BiSbSeTe2 (R3m, rhombohedral), two-dimensional structure, 1L by HSE06@PBE => calculated band gap 1.12 eV
corundum-type In2O3(0001) slab, 9.7 Å slab by HSE06@PBE => calculated band gap 2.86 eV; vs lab value: bulk In2O3 (corundum (α), R-3c): optical gap 3.7 eV
RbK5Cl6(010) slab (C2/m, monoclinic), 6.7 Å slab by HSE06@PBE => calculated band gap 5.36 eV
CoI2, two-dimensional structure by PBE (remark: doubtful: the gap is so narrow that the bands may be crossed or inverted) => calculated band gap 0.03 eV
SrCaF4 (P4/mmm) by PBE0 => calculated band gap 9.61 eV
Zn2CdF2Br4 (I4/mmm) by r²SCAN => calculated band gap 2.24 eV
ordered PbS0.5Se0.5, two-dimensional structure by PBE => calculated band gap 1.34 eV
WMoSSe3 (Pmn2_1, orthorhombic) by r²SCAN+D3(BJ) => calculated band gap 0.97 eV